Simulation summary

| Compound | Case | Functional | Remark | 1σ scatter in ΔEB(In 3d) over 9 sites where the atom is In [eV] |
|---|---|---|---|---|
| amorphous InZnO_x (In/Zn = 1/2) | metal with a share of the trapped electrons at interstitial H (charge -1; with two electrons trapped on metals) | LAK ΔSCF on r2SCAN geometries | not checked against measurements; a learned potential made the glass; most sites may ionize in a larger cell; some sites include a lasting rearrangement of the glass; most sites are probably less stable than at charge +1 | 0.28 |